Calculated properties

Q: What does r2SCAN give for TiNb<sub>4</sub>Mo<sub>3</sub> (space group Pmmm, No. 47)?
A: The volume-normalised absorption cross-section of a small spherical particle in water over 400–700 nm is 12 μm²/μm³ and the volume-normalised absorption cross-section of a small spherical particle in water over 700–1350 nm is 3.8 μm²/μm³.

Q: What does r2SCAN give for Ni<sub>8</sub>Ru (space group I4/mmm, No. 139)?
A: The volume-normalised absorption cross-section of a small spherical particle in water over 400–700 nm is 11 μm²/μm³ and the volume-normalised absorption cross-section of a small spherical particle in water over 700–1350 nm is 3.0 μm²/μm³.

Task: estimate the r2SCAN result for CoIr (space group P4/mmm, No. 123).
Answer: volume-normalised absorption cross-section of a small spherical particle in water over 400–700 nm 7.8 μm²/μm³ and volume-normalised absorption cross-section of a small spherical particle in water over 700–1350 nm 2.0 μm²/μm³

Q: What does r2SCAN give for Ca<sub>2</sub>Ag<sub>6</sub>In (space group P-3m1, No. 164)?
A: The volume-normalised absorption cross-section of a small spherical particle in water over 400–700 nm is 28 μm²/μm³ and the volume-normalised absorption cross-section of a small spherical particle in water over 700–1350 nm is 3.0 μm²/μm³.

Task: estimate the r2SCAN+rVV10 result for BaBi<sub>3</sub> (space group Cmcm, No. 63).
Answer: volume-normalised absorption cross-section of a small spherical particle in water over 400–700 nm 27 μm²/μm³ and volume-normalised absorption cross-section of a small spherical particle in water over 700–1350 nm 3.5 μm²/μm³

Task: estimate the r2SCAN result for Au<sub>8</sub>Ga (space group Immm, No. 71).
Answer: volume-normalised absorption cross-section of a small spherical particle in water over 400–700 nm 28 μm²/μm³ and volume-normalised absorption cross-section of a small spherical particle in water over 700–1350 nm 1.7 μm²/μm³

Task: estimate the r2SCAN result for Mn<sub>2</sub>Fe (space group I4/mmm, No. 139).
Answer: volume-normalised absorption cross-section of a small spherical particle in water over 400–700 nm 13 μm²/μm³ and volume-normalised absorption cross-section of a small spherical particle in water over 700–1350 nm 4.3 μm²/μm³

Task: estimate the r2SCAN result for CaMgGa<sub>2</sub> (space group P4/mmm, No. 123).
Answer: volume-normalised absorption cross-section of a small spherical particle in water over 400–700 nm 21 μm²/μm³ and volume-normalised absorption cross-section of a small spherical particle in water over 700–1350 nm 2.0 μm²/μm³

Task: estimate the r2SCAN+U result for NaCl-type CeO.
Answer: volume-normalised absorption cross-section of a small spherical particle in water over 400–700 nm 46 μm²/μm³ and volume-normalised absorption cross-section of a small spherical particle in water over 700–1350 nm 7.5 μm²/μm³

Q: What does r2SCAN give for Pt<sub>3</sub>B (space group P222<sub>1</sub>, No. 17)?
A: The volume-normalised absorption cross-section of a small spherical particle in water over 400–700 nm is 16 μm²/μm³ and the volume-normalised absorption cross-section of a small spherical particle in water over 700–1350 nm is 4.6 μm²/μm³.

Task: estimate the r2SCAN result for ThPtAs (space group P3m1, No. 156).
Answer: volume-normalised absorption cross-section of a small spherical particle in water over 400–700 nm 11 μm²/μm³ and volume-normalised absorption cross-section of a small spherical particle in water over 700–1350 nm 4.1 μm²/μm³

Q: What does r2SCAN give for Ca<sub>3</sub>Zn<sub>8</sub>Ga<sub>3</sub> (space group Immm, No. 71)?
A: The volume-normalised absorption cross-section of a small spherical particle in water over 400–700 nm is 13 μm²/μm³ and the volume-normalised absorption cross-section of a small spherical particle in water over 700–1350 nm is 3.3 μm²/μm³.

Task: estimate the r2SCAN result for SrNbNiAs2 (space group I-4m2, No. 119).
Answer: volume-normalised absorption cross-section of a small spherical particle in water over 400–700 nm 13 μm²/μm³ and volume-normalised absorption cross-section of a small spherical particle in water over 700–1350 nm 4.8 μm²/μm³

Q: What does r2SCAN+rVV10 give for SrCuSn2Se4 (space group Cmcm)?
A: The volume-normalised absorption cross-section of a small spherical particle in water over 400–700 nm is 5.9 μm²/μm³ and the volume-normalised absorption cross-section of a small spherical particle in water over 700–1350 nm is 4.6 μm²/μm³.

Task: estimate the r2SCAN result for Zr<sub>2</sub>MoZn (space group P4/mmm, No. 123).
Answer: volume-normalised absorption cross-section of a small spherical particle in water over 400–700 nm 10 μm²/μm³ and volume-normalised absorption cross-section of a small spherical particle in water over 700–1350 nm 6.3 μm²/μm³

Task: estimate the r2SCAN result for TiPtCu (space group Cmcm, No. 63).
Answer: volume-normalised absorption cross-section of a small spherical particle in water over 400–700 nm 9.9 μm²/μm³ and volume-normalised absorption cross-section of a small spherical particle in water over 700–1350 nm 4.6 μm²/μm³

Q: What does r2SCAN give for La<sub>6</sub>YMg<sub>5</sub> (space group Cmmm, No. 65)?
A: The volume-normalised absorption cross-section of a small spherical particle in water over 400–700 nm is 21 μm²/μm³ and the volume-normalised absorption cross-section of a small spherical particle in water over 700–1350 nm is 4.7 μm²/μm³.

Task: estimate the r2SCAN result for BaCuAl<sub>2</sub> (space group R-3m, No. 166).
Answer: volume-normalised absorption cross-section of a small spherical particle in water over 400–700 nm 17 μm²/μm³ and volume-normalised absorption cross-section of a small spherical particle in water over 700–1350 nm 9.3 μm²/μm³

Task: estimate the r2SCAN result for MgRh<sub>5</sub> (space group Cmmm, No. 65).
Answer: volume-normalised absorption cross-section of a small spherical particle in water over 400–700 nm 8.4 μm²/μm³ and volume-normalised absorption cross-section of a small spherical particle in water over 700–1350 nm 2.1 μm²/μm³

Task: estimate the r2SCAN result for Mn2WSi (space group P4/mmm).
Answer: volume-normalised absorption cross-section of a small spherical particle in water over 400–700 nm 8.7 μm²/μm³ and volume-normalised absorption cross-section of a small spherical particle in water over 700–1350 nm 2.3 μm²/μm³

Q: What does r2SCAN give for YIr2Ge2 (space group I4/mmm)?
A: The volume-normalised absorption cross-section of a small spherical particle in water over 400–700 nm is 16 μm²/μm³ and the volume-normalised absorption cross-section of a small spherical particle in water over 700–1350 nm is 5.3 μm²/μm³.

Task: estimate the r2SCAN result for CaNi<sub>3</sub>Ge<sub>2</sub> (space group P6<sub>3</sub>/mmc, No. 194).
Answer: volume-normalised absorption cross-section of a small spherical particle in water over 400–700 nm 26 μm²/μm³ and volume-normalised absorption cross-section of a small spherical particle in water over 700–1350 nm 5.3 μm²/μm³

Q: What does r2SCAN give for Y2Pt3AuSn4 (space group P-4m2)?
A: The volume-normalised absorption cross-section of a small spherical particle in water over 400–700 nm is 18 μm²/μm³ and the volume-normalised absorption cross-section of a small spherical particle in water over 700–1350 nm is 7.4 μm²/μm³.

Task: estimate the r2SCAN result for Y<sub>2</sub>CoZnC (space group P4/mmm, No. 123).
Answer: volume-normalised absorption cross-section of a small spherical particle in water over 400–700 nm 16 μm²/μm³ and volume-normalised absorption cross-section of a small spherical particle in water over 700–1350 nm 7.5 μm²/μm³

Q: What does r2SCAN+rVV10 give for LaYAsSe (space group R3m, No. 160)?
A: The volume-normalised absorption cross-section of a small spherical particle in water over 400–700 nm is 8.5 μm²/μm³ and the volume-normalised absorption cross-section of a small spherical particle in water over 700–1350 nm is 24 μm²/μm³.

Task: estimate the r2SCAN result for MgHf<sub>2</sub>Mo (space group P4/mmm, No. 123).
Answer: volume-normalised absorption cross-section of a small spherical particle in water over 400–700 nm 13 μm²/μm³ and volume-normalised absorption cross-section of a small spherical particle in water over 700–1350 nm 5.2 μm²/μm³

Q: What does r2SCAN give for Sr<sub>2</sub>RuTaO<sub>6</sub> (space group Fm-3m, No. 225)?
A: The volume-normalised absorption cross-section of a small spherical particle in water over 400–700 nm is 4.1 μm²/μm³ and the volume-normalised absorption cross-section of a small spherical particle in water over 700–1350 nm is 1.4 μm²/μm³.

Q: What does r2SCAN give for ZrNb<sub>2</sub>Tc<sub>3</sub> (space group P4/mmm, No. 123)?
A: The volume-normalised absorption cross-section of a small spherical particle in water over 400–700 nm is 7.1 μm²/μm³ and the volume-normalised absorption cross-section of a small spherical particle in water over 700–1350 nm is 4.2 μm²/μm³.

Q: What does r2SCAN give for Sr2RhCuAl4 (space group Amm2)?
A: The volume-normalised absorption cross-section of a small spherical particle in water over 400–700 nm is 25 μm²/μm³ and the volume-normalised absorption cross-section of a small spherical particle in water over 700–1350 nm is 6.4 μm²/μm³.

Task: estimate the r2SCAN result for SrCa<sub>2</sub>Ir (space group Pnma, No. 62).
Answer: volume-normalised absorption cross-section of a small spherical particle in water over 400–700 nm 24 μm²/μm³ and volume-normalised absorption cross-section of a small spherical particle in water over 700–1350 nm 7.3 μm²/μm³

Q: What does r2SCAN give for BaCa<sub>2</sub>LaCu (space group P4/mmm, No. 123)?
A: The volume-normalised absorption cross-section of a small spherical particle in water over 400–700 nm is 40 μm²/μm³ and the volume-normalised absorption cross-section of a small spherical particle in water over 700–1350 nm is 7.0 μm²/μm³.

Task: estimate the r2SCAN result for Ca<sub>2</sub>Pd<sub>17</sub> (space group R-3m, No. 166).
Answer: volume-normalised absorption cross-section of a small spherical particle in water over 400–700 nm 18 μm²/μm³ and volume-normalised absorption cross-section of a small spherical particle in water over 700–1350 nm 4.2 μm²/μm³